Simulation summary

formula; space group; functional; calculated energy band gap [eV]
AlGaS3; R3c; mBJ; 2.40